DFT results

Within HSEsol, the (11-20) face of Pb2STe [R-3m] (8.9 Å film) is found to have a conduction band minimum below the vacuum level of 3.4 eV.
Within PBE+D3(BJ), Al substituting for Ge in SnGeO4 [Pc] (1 in 4) (remark: doubtful: it includes the strain energy of another functional's geometry) is found to have an energy of substitution of -0.8 eV.
SnPtSe4 [C2/m] was studied in vdW-DF (remark: doubtful: the k-points may have missed a band edge, or a crossing of bands), where its calculated minimum direct energy gap equals 0.882 eV.
Al4AsPSb2 [Cm] was studied in GGA-PBE, where its hole conductivity effective mass (directional harmonic mean) equals 0.215 m₀, its G_VRH equals 34.90 GPa, its Young's modulus (Voigt–Reuss–Hill average) equals 87.73 GPa, its highest Gamma-point phonon wavenumber of the calculated cell equals 390.3 cm-1 and its excess enthalpy over a mechanical mixture of Cm Al2AsSb and Cm Al2PSb equals 1.813 meV atom⁻¹.
Within GGA-PBEsol, the point defect In_Si (site 4 of 4) in TaSi4C5 [P3m1] (1 in 28) is found to have an electronic DOS in a window of about ±0.4 eV centered on the Fermi energy of 0.200 states/eV per atom.
Within HSE06@PBE, the (100) surface of GeSiO4 [Cmmm] (12.3 Å film) is found to have an ionization energy of 9.5 eV.
Within EAM (force field), the (111) face of L12-ordered Au3Cu (9.2 Å film) is found to have a surface energy per unit area of 1.3 J/m^2.
Within PET-OMat-S (machine-learned potential), PtNiAlAs [Pmn21] is found to have a G_VRH of 32.70 GPa and a Young's modulus (Voigt–Reuss–Hill average) of 90.56 GPa.
Sc3AlN4 [Pm-3m] was studied in GGA-PBE, where its ΘD (elastic) equals 915.8 K.
The (100) face of KLaTi2O6 [I-42m] (8.2 Å film) was studied in HSE03, where its calculated Eg equals 3.6 eV.
Within GGA-PBEsol, HfMn3Fe3Si6 [P2] (remark: not the ground state) is found to have an atomic volume of 12 Å^3/atom.
Within HSE06@PBE, the (010) face of MgZnO2 [Pmmn] (4.2 Å film) is found to have a conduction band minimum below the vacuum level of 2.7 eV.